Q: What does GGA-PBEsol give for SrMgGa3 [I-4m2] (at the lattice parameters of SrMgAl3)?
A: The lowest optical phonon at the zone centre (negative if imaginary) is 82.17 cm⁻¹.

Q: What does HISS give for Ti2AlC [R-3m] (-1.5% biaxial strain parallel to (11-20))?
A: The lowest optical phonon at the zone centre (negative if imaginary) is 200.2 cm⁻¹.

Task: estimate the GGA-PBEsol result for D019 MoCo3 [P63/mmc].
Answer: lowest optical phonon at the zone centre (negative if imaginary) 139.7 cm⁻¹

Q: What does r²SCAN give for CaZn7O8 [P3m1] (+2.25% biaxial strain parallel to (10-10))?
A: The lowest optical phonon at the zone centre (negative if imaginary) is 83.88 cm⁻¹, the mean electronic relative permittivity is 4.196 and the long-wavelength refractive index (mean over directions) is 2.048.